Computed values

Q: What does PBE+D3 give for the (11-20) surface of Al2AsBi (R3m) (8.4 Å film)?
A: The IP is 4.5 eV.

Q: What does PBE+D3 give for a (001) film of MgAg2 (about 10 Å thick ({0001} on the underlying hexagonal axes))?
A: The electronic density of states near the Fermi level (within about 0.2 eV) is 0.313 states/eV per atom.